First-principles data

monoclinic V2NiTe4 (C2/m) was studied in r2SCAN meta-GGA, where its states at the Fermi level equals 0.29 per eV per atom. rhombohedral TaTi4Hf3N8 (R-3m) was studied in r2SCAN meta-GGA, where its states at the Fermi level equals 0.39 per eV per atom. Within r2SCAN meta-GGA, orthorhombic ReUB4 (Cmmm) is found to have a states at the Fermi level of 0.33 per eV per atom. Within r2SCAN meta-GGA, orthorhombic Ga7Fe5Zr (Imm2) is found to have a states at the Fermi level of 0.44 per eV per atom.